{"formula": "wurtzite AlN with B on 8.33% of the cation sites and La on 8.33% of the cation sites", "case": "stress-free, one quasi-random Al40B4La4N48 cell", "xc": "r2SCAN meta-GGA", "static k value perpendicular to the c-axis at fixed strain": 10.44, "low-frequency dielectric constant for E ∥ c, clamped cell": 11.55}
{"formula": "wurtzite Al0.67Sc0.33N containing 16.7 at.% boron relative to total cations", "case": "(0001) film, ε_xx = ε_yy = +2%, single SQS cell (Al24Sc16B8N48)", "xc": "r2SCAN meta-GGA", "remark": "not checked against measurements", "static k value perpendicular to the c-axis at fixed strain": 11.30, "low-frequency dielectric constant for E ∥ c, clamped cell": 17.97}
{"formula": "wurtzite-phase Zn0.67Mg0.33O with an uncompensated oxygen vacancy concentration of 2.08% of O sites", "case": "fully relaxed Zn32Mg16O47 supercell, one special quasi-random structure", "xc": "r2SCAN meta-GGA", "remark": "not checked against measurements", "static k value perpendicular to the c-axis at fixed strain": 7.72, "low-frequency dielectric constant for E ∥ c, clamped cell": 8.66}
{"formula": "wurtzite AlN co-doped with Sr (12.5% of cation sites) and Sn (12.5% of cation sites)", "case": "fully relaxed Al36Sr6Sn6N48 supercell, one special quasi-random structure", "xc": "r2SCAN meta-GGA", "static k value perpendicular to the c-axis at fixed strain": 9.65, "low-frequency dielectric constant for E ∥ c, clamped cell": 10.75}
{"formula": "wurtzite Al0.67Sc0.33N with Mg on 4.17% of the cation sites and Si on 4.17% of the cation sites", "case": "stress-free, one quasi-random Al28Sc16Si2Mg2N48 cell", "xc": "r²SCAN+rVV10", "static k value perpendicular to the c-axis at fixed strain": 9.48, "low-frequency dielectric constant for E ∥ c, clamped cell": 12.87}
{"formula": "hafnium-doped wurtzite AlN (6.25% of the cation sites) with 2.08% compensating cation vacancies", "case": "(0001) film, ε_xx = ε_yy = -2%, single SQS cell (Al44Hf3N48)", "xc": "r²SCAN+rVV10", "remark": "not checked against measurements", "static k value perpendicular to the c-axis at fixed strain": 8.04, "low-frequency dielectric constant for E ∥ c, clamped cell": 9.62}
{"formula": "wurtzite Al0.67Sc0.33N with Ga on 8.33% of the cation sites", "case": "(0001) film at -1% biaxial strain, one quasi-random Al28Sc16Ga4N48 cell", "xc": "DFT-LDA", "remark": "not checked against measurements", "static k value perpendicular to the c-axis at fixed strain": 9.85, "low-frequency dielectric constant for E ∥ c, clamped cell": 12.95}
{"formula": "wurtzite AlN containing 33.3 at.% lanthanum relative to total cations", "case": "(0001) film, ε_xx = ε_yy = -3%, single SQS cell (Al32La16N48)", "xc": "DFT-LDA", "remark": "not checked against measurements", "static k value perpendicular to the c-axis at fixed strain": 16.43, "low-frequency dielectric constant for E ∥ c, clamped cell": 18.63}
{"formula": "wurtzite AlN containing 8.33 at.% indium relative to total cations", "case": "(0001) film, ε_xx = ε_yy = +3%, single SQS cell (Al44In4N48)", "xc": "r²SCAN+rVV10", "remark": "not checked against measurements", "static k value perpendicular to the c-axis at fixed strain": 8.70, "low-frequency dielectric constant for E ∥ c, clamped cell": 10.12}
{"formula": "hafnium-doped wurtzite GaN (18.8% of the cation sites) with 6.25% compensating cation vacancies", "case": "fully relaxed Ga36Hf9N48 supercell, one special quasi-random structure", "xc": "DFT-LDA", "remark": "not checked against measurements", "static k value perpendicular to the c-axis at fixed strain": 10.83, "low-frequency dielectric constant for E ∥ c, clamped cell": 16.51}
{"formula": "wurtzite AlN co-doped with In (12.5% of cation sites) and La (12.5% of cation sites)", "case": "fully relaxed Al36In6La6N48 supercell, one special quasi-random structure", "xc": "r²SCAN+rVV10", "static k value perpendicular to the c-axis at fixed strain": 10.94, "low-frequency dielectric constant for E ∥ c, clamped cell": 13.16}
{"formula": "wurtzite AlN co-doped with Li (12.5% of cation sites) and P (12.5% of cation sites)", "case": "fully relaxed Al36Li6P6N48 supercell, one special quasi-random structure", "xc": "r2SCAN meta-GGA", "static k value perpendicular to the c-axis at fixed strain": 9.39, "low-frequency dielectric constant for E ∥ c, clamped cell": 11.08}
{"formula": "wurtzite AlN co-doped with Zn (8.33% of cation sites) and Ti (8.33% of cation sites)", "case": "(0001) film, ε_xx = ε_yy = +1%, single SQS cell (Al40Zn4Ti4N48)", "xc": "r²SCAN+rVV10", "remark": "not checked against measurements", "static k value perpendicular to the c-axis at fixed strain": 8.94, "low-frequency dielectric constant for E ∥ c, clamped cell": 11.87}
{"formula": "oxygen-doped wurtzite GaN (12.5% of the anion sites) with 4.17% compensating cation vacancies", "case": "relaxed lattice, Ga46N42O6 simulation cell", "xc": "r²SCAN+rVV10", "remark": "not checked against measurements", "static k value perpendicular to the c-axis at fixed strain": 9.19, "low-frequency dielectric constant for E ∥ c, clamped cell": 10.39}
{"formula": "wurtzite GaN co-doped with Zn (6.25% of cation sites) and W (2.08% of cation sites)", "case": "fully relaxed Ga44Zn3WN48 supercell, one special quasi-random structure", "xc": "HSE06 hybrid DFT", "remark": "not checked against measurements", "static k value perpendicular to the c-axis at fixed strain": 9.78, "low-frequency dielectric constant for E ∥ c, clamped cell": 11.29}
{"formula": "wurtzite AlN containing 8.33 at.% lutetium relative to total cations", "case": "(0001) film, ε_xx = ε_yy = +3%, single SQS cell (Al44Lu4N48)", "xc": "r2SCAN meta-GGA", "remark": "not checked against measurements", "static k value perpendicular to the c-axis at fixed strain": 8.81, "low-frequency dielectric constant for E ∥ c, clamped cell": 10.83}
{"formula": "wurtzite-type Al0.67Sc0.33N substituted with magnesium on 12.5% of the cation sites and compensating nitrogen vacancies on 4.17% of the nitrogen sites", "case": "fully relaxed Al26Sc16Mg6N46 supercell, one special quasi-random structure", "xc": "DFT-LDA", "static k value perpendicular to the c-axis at fixed strain": 10.27, "low-frequency dielectric constant for E ∥ c, clamped cell": 16.24}
{"formula": "wurtzite GaN co-doped with Zn (25% of cation sites) and Ti (25% of cation sites)", "case": "fully relaxed Ga24Zn12Ti12N48 supercell, one special quasi-random structure", "xc": "r2SCAN meta-GGA", "remark": "not checked against measurements", "static k value perpendicular to the c-axis at fixed strain": 12.13, "low-frequency dielectric constant for E ∥ c, clamped cell": 13.91}
{"formula": "wurtzite GaN with Gd on 33.3% of the cation sites", "case": "(0001) film at -1% biaxial strain, one quasi-random Ga32Gd16N48 cell", "xc": "GGA-PBEsol", "remark": "not checked against measurements", "static k value perpendicular to the c-axis at fixed strain": 12.43, "low-frequency dielectric constant for E ∥ c, clamped cell": 15.03}
{"formula": "wurtzite AlN with Ca on 12.5% of the cation sites and Zr on 12.5% of the cation sites", "case": "stress-free, one quasi-random Al36Ca6Zr6N48 cell", "xc": "r2SCAN meta-GGA", "static k value perpendicular to the c-axis at fixed strain": 9.68, "low-frequency dielectric constant for E ∥ c, clamped cell": 12.31}
{"formula": "wurtzite AlN with B on 25% of the cation sites, with the dopants filling whole columns along c", "case": "stress-free, Al36B12N48 cell", "xc": "GGA-PBEsol", "static k value perpendicular to the c-axis at fixed strain": 9.16, "low-frequency dielectric constant for E ∥ c, clamped cell": 10.38}
{"formula": "zirconium-doped wurtzite AlN (6.25% of the cation sites) with 2.08% compensating cation vacancies", "case": "fully relaxed Al44Zr3N48 supercell, one special quasi-random structure", "xc": "HSE06 hybrid DFT", "static k value perpendicular to the c-axis at fixed strain": 8.29, "low-frequency dielectric constant for E ∥ c, clamped cell": 11.67}
{"formula": "wurtzite AlN co-doped with Zn (16.7% of cation sites) and Ti (16.7% of cation sites)", "case": "(0001) film, ε_xx = ε_yy = -2%, single SQS cell (Al32Zn8Ti8N48)", "xc": "GGA-PBEsol", "remark": "not checked against measurements", "static k value perpendicular to the c-axis at fixed strain": 10.33, "low-frequency dielectric constant for E ∥ c, clamped cell": 12.33}
{"formula": "wurtzite AlN co-doped with Zn (8.33% of cation sites) and Zr (8.33% of cation sites)", "case": "(0001) film, ε_xx = ε_yy = -1%, single SQS cell (Al40Zn4Zr4N48)", "xc": "DFT-LDA", "remark": "not checked against measurements", "static k value perpendicular to the c-axis at fixed strain": 9.07, "low-frequency dielectric constant for E ∥ c, clamped cell": 11.91}